Simulation summary

Formula & Space group & Case & Method & Remark & Result \\
\hline
Sr4Au3Bi & I4/mmm & neutral Au vacancy (8-fold site), 32-atom cell, from the pure elements & r2SCAN & - & formation energy 1.4 eV \\
Y3AuZn2 & P-3m1 & (10-10) surface, 13.0 Å thick film & HSE06 & - & density of states within about 0.2 eV of the Fermi level 0.722 states/eV per atom \\
In4HgSe3 & Pmn21 & (010) surface, 8.0 Å film & r2SCAN & - & surface energy 0.2 J/m2 \\
MnFe4PtNi2 & Cm & (010) surface, 6.8 Å film & HSE06 & - & magnetic moment 2.3 μB/atom \\
CaLa2ZrO6 & P2_1/c & - & MACE-MPA-0 (machine-learned potential) & - & shear modulus (Hill average) 57.20 GPa; Young's modulus (Hill average) 149.2 GPa; Poisson's ratio (Hill average) 0.304; longitudinal speed of sound in a polycrystal 6.007 km/s; transverse speed of sound in a polycrystal 3.187 km/s; elastic Debye temperature 431.0 K \\
NbWGe2Si2 & C2/m & - & SevenNet-l3i5 (machine-learned potential) & without LO-TO splitting & highest zone-center phonon 386 cm-1 \\
Pt4NiGa & Cmmm & (100) surface, 7.8 Å thick film & PBEsol+SOC & - & work function 5.3 eV \\
BaLa5Sb6 & C2/m & (010) surface, 6.9 Å thick film & r2SCAN & - & surface energy 1.1 J/m2 \\
AgCuF6 & R-3 & (11-20) surface, 13.1 Å thick film & HISS & doubtful: it includes the strain energy of another functional's geometry & surface energy 0.6 J/m2 \\
Ta2Pt9In & P4/mmm & - & OFR2 & - & density of states within about 0.4 eV of the Fermi level 0.646 states/eV per atom \\
InGa4P2Sb3 & R3m & neutral P interstitial, 30-atom cell & PBEsol & - & density of states within about 0.4 eV of the Fermi level 0.144 states/eV per atom \\
TaNb4Ga3 & I4/mcm & (101) surface, 6.8 Å thick film & r2SCAN & - & mean distance to the nearest neighbour 2.672 Å; distance between the film's outermost nuclei 5.663 Å; shortest distance between two atoms 2.592 Å \\
YbTaO4 & P2/c & (010) surface, 5.3 Å film & PBEsol & 4f levels left out & electron affinity 3.2 eV \\
ordered Sr0.5Ca0.5ZnSi & P-3m1 & - & PET-OMat-S (machine-learned potential) & - & lowest optical phonon at the zone centre (negative if imaginary) 91.33 cm⁻¹ \\
MnFe2Ni3 & C2/m & (100) surface, 11.1 Å thick film & PBEsol+DMFT & - & largest lasting moment of a d shell in the paramagnet 3.589 μB; largest instantaneous moment of a d shell 3.734 μB \\
Hf6InSb & Pm-3 & substitutional Sn impurity at the Sb site, 1 in every 4 substituted & PET-OMat-S (machine-learned potential) & - & substitution energy 0.1 eV \\
Na3NbSe4 & I-43m & (001) surface, 7.4 Å film & r2SCAN & - & electron affinity 4.4 eV \\
Ag3Cu4 & I4mm & substitutional Zn impurity at the Cu site (site 2 of 4), dopant: Zn, 25% & LDA & - & density of states within about 0.4 eV of the Fermi level 0.298 states/eV per atom \\
Ta3Mo & P2_1/m & (010) surface, 9.2 Å thick film & r²SCAN+SOC & doubtful: it includes the strain energy of another functional's geometry & surface energy 2.7 J/m2 \\
Nb3V & Fm-3m & (110) surface, 6.8 Å thick film & PBEsol & - & work function 4.7 eV \\
Hf2Co2Pt2ZnAl & P-4m2 & substitutional Cu impurity at the Zn site, 1 in every 4 substituted & PBEsol & - & lattice constant a 4.377 Å; lattice constant c 6.165 Å; mean distance from the doped site to its 8 nearest neighbours 2.698 Å; change in volume per atom -0.348 % \\
Cs2Rb2HgBi2 & R-3m & substitutional Te impurity at the Bi site, 1 in every 8 substituted & PET-OMat-S+D3(BJ) (machine-learned potential) & - & substitution energy -1.1 eV \\
La4Ni3Sb8 & Fmm2 & substitutional Pb impurity at the Sb site (site 3 of 3), 1 in every 16 substituted & r²SCAN+SOC & doubtful: it includes the strain energy of another functional's geometry & substitution energy 1.0 eV \\
Ag2Cu3NiSn2 & Pm & neutral Ni vacancy, 32-atom supercell, elemental reference states & PBEsol & - & formation energy 0.5 eV \\